otherwise hydrogen-saturated 2×1 silicon (001) surface, band of the scissor of SiH2 bonded to Cl and Sn (one mode per cell) at the reacting site after the step SiH2Cl2(g) → SiH2Cl* + Cl* (at the two atoms of one dimer (bare Si and bare Sn)), 2.4 nm² cell
functional: r²SCAN+rVV10
remark: the product may have lower forms
harm. freq.: 929 cm^-1
harmonic frequency with H replaced by D: 672 cm^-1